Calculated properties

With GGA-PBEsol, we obtain for Nb2Os3Sn2 (space group R3m) (remark: without LO-TO splitting) an ω_max(Γ) of 222 cm⁻¹.

With r2SCAN+D3(BJ), we obtain for Na2CN2 (space group C2/m) a calculated band gap E_g of 3.76 eV.

With GGA-PBEsol, we obtain for BAl2As2Sb (space group Pm) a bulk elastic modulus of 79 GPa.

With GGA-PBEsol, we obtain for Sr2Ca2Bi2S (space group I4/mmm) (uniaxial strain ∥ [001]: -3%) an energy relative to the unstrained structure of 8.292 meV atom⁻¹ and a uniaxial stress (+ tensile, − compressive) of -2.791 GPa.

With GGA-PBEsol, we obtain for ZnAg2SiTe4 (space group I-42m) a volume per atom of 29.1 Å^3/atom.

With r2SCAN+D4, we obtain for Li5NBr2 (space group Immm) a volume per atom of 17.0 Å^3/atom.

With r²SCAN, we obtain for Nb6Cu3Ag (space group Amm2) (-2.25% biaxial strain in the (010) plane) a lattice parameter a of 4.584 angstrom, a unit-cell parameter b of 4.780 angstrom, a cell length c of 14.38 angstrom, a theoretical density of 9.021 g/cm³, an average nearest-neighbour interatomic distance of 2.674 angstrom and a shortest Ag–neighbor distance in the first coordination shell of 2.605 angstrom.

With PET-OMAD-S+D3(BJ) (machine-learned potential), we obtain for Sr4Se2BrCl3 (space group Cm) (remark: doubtful: it relaxed to a cell whose proportions differ from the given one's by over 8%) a heat of formation of -2.39 eV per atom.

Calculations on TaMo2 (space group P4/mmm) with GGA-PBEsol (remark: without LO-TO splitting) yield an ω_max(Γ) of 258 cm⁻¹.

With GGA-PBEsol, we obtain for YCr2Ga2C (space group P4/mmm) (remark: without LO-TO splitting) an ω_max(Γ) of 677 cm⁻¹.

Calculations on Ti2CuPd5 (space group I4/mmm) ((001) plane strained biaxially by -2.4%) with r²SCAN (remark: doubtful: two programs disagree under PBEsol) yield a net spin moment of 0.15 μB/atom.

With GW (G₀W₀@r2SCAN), we obtain for KYF4 (space group P4/mmm) a calculated E_g^dir of 10.67 eV.

Calculations on NiAl4Pb (space group P4/mmm) with PET-OMat-S (machine-learned potential) (remark: without LO-TO splitting) yield an ω_max(Γ) of 314 cm⁻¹.

With GGA-PBEsol, we obtain for Pt2CuAl (space group I4/mmm) a volume per atom of 13.6 Å^3/atom.

Calculations on Mg4Cd2TeSe5 (space group P1) with r²SCAN (remark: without LO-TO splitting) yield an ω_max(Γ) of 295 cm⁻¹.

Calculations on Mg3Mn2HgS6 (space group P3m1) with optB86b-vdW (remark: not the ground state) yield an effective mass of electrons of 0.29 m0.